Computed values

## fluorinated m-HfO2(-111) slab with 18.3 F atoms per nm² of surface, surface Hf atom (bonded to 4 F and O, and to 2 N of the adsorbate; 0.3 Å above the adsorbate-free surface's top heavy atom) beside intact adsorbed Sn(NMe2)4, coverage 0.76 per nm²
HSE06 ΔSCF on r2SCAN+rVV10 geometries results
remark: its lab check passed, but had no case like this; the surface is metastable, as it has a lower form; a bond of the surface opens; less sure, as electrons probably drifted into a level that the hole pulls down; less sure for a transition metal in a compound
XPS chemical shift of Hf 4f7/2 from the substrate component: 0.86 eV